We ran r2SCAN on HSE06 geometries on substitutional nickel (Ni_Si) in Si-I (charge -1, spin 1/2, about Cs symmetry, nucleus: Si with 1 Ni at 2.27 Å and 3 Si at 2.35 to 2.39 Å, 2.27 Å from the atom with the most spin, mean of 2 alike) (remark: not the lowest state that a search found; the ground state is unsure) and found that its spin density integrated over the atom's Voronoi cell is 0.113 electrons.